Computed values

CH2C(O)CHC(C)O on the (211) surface of rhodium by rev-vdW-DF2 -> net Bader charge on the adsorbate -1.05 e, work function change on adsorption (one adsorbate per 1.07 nm²) -0.12 eV, highest harmonic wavenumber of the adsorbate 3053 cm-1
SiH4 on am-Ta2O5 with a surface OH concentration of 4.7×10¹⁴ cm⁻², molecularly adsorbed at 0.79 per nm² by r2SCAN+rVV10 (remark: one small patch, and a learned potential made the glass; the surface is metastable, as it has a lower form) -> net Bader charge on the adsorbate 0.02 e, vacuum level shift on adsorption 0.03 eV
SiCl2N(CH3)2 on Co/Si-terminated CoSi2(110) by rev-vdW-DF2 -> net Bader charge on the adsorbate -0.22 e, work function change on adsorption (one adsorbate per 1.21 nm²) -0.30 eV, highest harmonic wavenumber of the adsorbate 3024 cm-1
SiMe3Cl adsorbed on Si(111), with one Cl on each top Si atom, molecularly adsorbed at 0.87 per nm² by r2SCAN+rVV10 -> net Bader charge on the adsorbate 0.01 e, vacuum level shift on adsorption -0.23 eV